Simulation summary

Q: What does HSE06 on r2SCAN geometries give for a Zn atom (bonded to 3 O; to 4 O without the defect; 2.18 Å from the defect) at an O vacancy holding two H (charge +2; as one H on metal and a hydroxyl; the missing O was bonded to 2 In, 1 Ga and 1 Zn; nearest metals Ga at 1.7 Å, Zn at 2.2 Å, In at 2.3 Å, In at 2.3 Å and In at 3.7 Å) in amorphous InGaZnO4 cooled from the melt at 270 K/ps (remark: such values missed their lab check; a learned potential made the glass)?
A: The C_Q (e²qQ/h) of ⁶⁷Zn is 47.2 MHz.

Q: What does LAK on r2SCAN geometries give for a Zn atom (bonded to 4 O at 1.94 to 2.00 Å) in amorphous In-Zn mixed oxide with a molar In-to-Zn ratio of 1:3 (quenched, defect-free, sample ID 3) (remark: such values missed their lab check; a learned potential made the glass)?
A: The C_Q (e²qQ/h) of ⁶⁷Zn is 17.3 MHz.

Q: What does LAK on r2SCAN geometries give for a Zn atom (bonded to 4 O; 2.40 Å from the defect) at interstitial H (charge +1; as a hydroxyl; nearest metals Zn at 2.4 Å, Zn at 2.6 Å, Zn at 2.9 Å, In at 2.9 Å and In at 3.4 Å) in In-Ga-Zn oxide (amorphous, 1:1:2 metal atomic ratio) (remark: such values missed their lab check; a learned potential made the glass)?
A: The C_Q (e²qQ/h) of ⁶⁷Zn is 23.3 MHz.

Q: What does HSE06 on r2SCAN geometries give for a Zn atom (bonded to 4 O at 1.86 to 2.05 Å) in amorphous In-Zn mixed oxide with a molar In-to-Zn ratio of 1:1 (quenched, defect-free, sample ID 1) (remark: such values missed their lab check; a learned potential made the glass)?
A: The C_Q (e²qQ/h) of ⁶⁷Zn is -19.1 MHz.

Task: estimate the LAK on r2SCAN geometries result for a Zn atom (bonded to 5 O; 2.40 Å from the defect) at interstitial H (charge +1; as a hydroxyl; nearest metals Zn at 2.4 Å, In at 2.5 Å, In at 2.8 Å, Ga at 2.9 Å and Zn at 2.9 Å) in In-Ga-Zn oxide (amorphous, 1:3:2 metal atomic ratio) (remark: such values missed their lab check; a learned potential made the glass).
Answer: C_Q (e²qQ/h) of ⁶⁷Zn -23.6 MHz

Q: What does r2SCAN meta-GGA give for a Zn atom (bonded to 4 O; 1.86 Å from the defect) at an O vacancy (charge +2; the missing O was bonded to 2 In and 2 Zn; nearest metals Zn at 1.9 Å, In at 2.2 Å, In at 2.3 Å, Zn at 2.5 Å and In at 3.6 Å) in In-Ga-Zn oxide (amorphous, 3:1:2 metal atomic ratio) (remark: such values missed their lab check; a learned potential made the glass)?
A: The C_Q (e²qQ/h) of ⁶⁷Zn is 32.9 MHz and the EFG asymmetry parameter η is 0.69.

Task: estimate the r2SCAN meta-GGA result for a Zn atom (with a share of the trapped electrons; neighbours O at 1.94 and 2.00 Å; nearest metal Zn at 2.43 Å; 2.22 Å from the defect) at an O vacancy holding one H (charge -1; as H on metal; the missing O was bonded to 4 Zn; nearest metals Zn at 1.7 Å, Zn at 2.1 Å, Zn at 2.2 Å, Zn at 2.7 Å and Ga at 3.1 Å) in amorphous Ga-Zn mixed oxide with a molar Ga-to-Zn ratio of 1:5 (remark: such values missed their lab check; a learned potential made the glass; it may ionize in a larger cell; metals trap two of the electrons, and in HSE06 such forms are almost never as stable as charge +1).
Answer: C_Q (e²qQ/h) of ⁶⁷Zn 40.2 MHz and EFG asymmetry parameter η 0.33

Q: What does LAK on r2SCAN geometries give for a Zn atom (bonded to 4 O; 2.03 Å from the defect) at an O vacancy (charge +2; the missing O was bonded to 2 In, 1 Ga and 1 Zn; nearest metals In at 1.9 Å, Zn at 2.0 Å, Ga at 2.4 Å, In at 2.6 Å and Zn at 3.2 Å) in In-Ga-Zn oxide (amorphous, 1:1:4 metal atomic ratio) (remark: such values missed their lab check; a learned potential made the glass)?
A: The C_Q (e²qQ/h) of ⁶⁷Zn is 37.2 MHz.

Task: estimate the HSE06 on r2SCAN geometries result for a Zn atom (bonded to 5 O; 3.14 Å from the defect) at interstitial H (charge -1; as a hydroxyl; nearest metals Zn at 2.5 Å, In at 2.7 Å, Ga at 2.7 Å, Ga at 2.9 Å and Ga at 3.0 Å) in In-Ga-Zn oxide (amorphous, 2:1:2 metal atomic ratio) (remark: such values missed their lab check; a learned potential made the glass; it may ionize in a larger cell; metals trap two of the electrons, and in HSE06 such forms are almost never as stable as charge +1; includes a lasting rearrangement of the glass).
Answer: C_Q (e²qQ/h) of ⁶⁷Zn -15.9 MHz

Q: What does r2SCAN meta-GGA give for a Zn atom (bonded to 5 O; 2.45 Å from the defect) at interstitial H (charge -1; as a hydroxyl; nearest metals Zn at 2.5 Å, Zn at 2.6 Å, Zn at 2.7 Å, Ga at 2.8 Å and Ga at 2.8 Å) in amorphous In-Ga-Zn oxide (In:Ga:Zn = 1:3:6) (remark: such values missed their lab check; a learned potential made the glass; metals trap two of the electrons, and in HSE06 such forms are almost never as stable as charge +1)?
A: The C_Q (e²qQ/h) of ⁶⁷Zn is 11.8 MHz and the EFG asymmetry parameter η is 0.87.

Task: estimate the HSE06 on r2SCAN geometries result for a Zn atom (bonded to 4 O; 3.58 Å from the defect) at an O vacancy holding one H (charge +1; as H on metal; the missing O was bonded to 1 In, 1 Ga and 1 Zn; nearest metals Ga at 1.8 Å, In at 2.0 Å, Zn at 2.8 Å, In at 3.4 Å and Zn at 3.7 Å) in In-Ga-Zn oxide (amorphous, 5:1:6 metal atomic ratio) (remark: such values missed their lab check; a learned potential made the glass).
Answer: C_Q (e²qQ/h) of ⁶⁷Zn 18.8 MHz

Task: estimate the r2SCAN with semicore states result for a Zn atom (bonded to 5 O at 1.90 to 2.46 Å) in amorphous In-Ga-Zn oxide (In:Ga:Zn = 4:2:3) (defect-free, quenched sample 5) (remark: such values missed their lab check; a learned potential made the glass).
Answer: C_Q (e²qQ/h) of ⁶⁷Zn -25.2 MHz

Task: estimate the r2SCAN meta-GGA result for a Zn atom (bonded to 4 O; 3.87 Å from the defect) at an O vacancy holding two H (charge +2; as one H on metal and a hydroxyl; the missing O was bonded to 2 In and 1 Zn; nearest metals In at 2.0 Å, In at 2.1 Å, Zn at 2.3 Å, In at 3.2 Å and Zn at 3.3 Å) in In-Ga-Zn oxide (amorphous, 5:1:3 metal atomic ratio) (remark: such values missed their lab check; a learned potential made the glass).
Answer: C_Q (e²qQ/h) of ⁶⁷Zn -30.2 MHz and EFG asymmetry parameter η 0.54

Q: What does r2SCAN meta-GGA give for a Zn atom (bonded to 4 O; 3.98 Å from the defect) at an O vacancy holding one H (charge +1; as H on metal; the missing O was bonded to 2 Ga and 2 Zn; nearest metals Ga at 1.8 Å, Zn at 2.1 Å, Ga at 2.4 Å, Zn at 2.6 Å and Ga at 3.4 Å) in amorphous Ga-Zn mixed oxide with a molar Ga-to-Zn ratio of 2:1 (remark: such values missed their lab check; a learned potential made the glass)?
A: The C_Q (e²qQ/h) of ⁶⁷Zn is -7.3 MHz and the EFG asymmetry parameter η is 0.67.

Q: What does r2SCAN meta-GGA give for a Zn atom (bonded to 4 O; to 5 O without the defect; 1.90 Å from the defect) at an O vacancy (charge 0; the missing O was bonded to 3 In and 1 Zn; nearest metals Zn at 1.9 Å, In at 2.0 Å, In at 2.1 Å, In at 2.3 Å and In at 3.7 Å) in In-Ga-Zn oxide (amorphous, 4:1:1 metal atomic ratio) (remark: such values missed their lab check; a learned potential made the glass; it may ionize in a larger cell; the sign means little, as η is near 1)?
A: The C_Q (e²qQ/h) of ⁶⁷Zn is 23.9 MHz and the EFG asymmetry parameter η is 0.92.